First-principles data

r2SCAN gives Cu2CdGeSe4 [Pmn21] a 1D u$_{rms}$(Cu) at 0 K of 0.054 angstrom, a 1D u$_{rms}$(Cd) at 0 K of 0.047 angstrom, a 1D u$_{rms}$(Ge) at 0 K of 0.042 angstrom and a 1D u$_{rms}$(Se) at 0 K of 0.043 angstrom.
r2SCAN gives YSnF7 [P21] a NLO coefficient d$_{powder}$ of 0.08 pm/V, a maximum SHG coefficient d for parallel pump and harmonic polarizations of 0.11 pm/V and a Miller's ratio of 0.049 pm/V.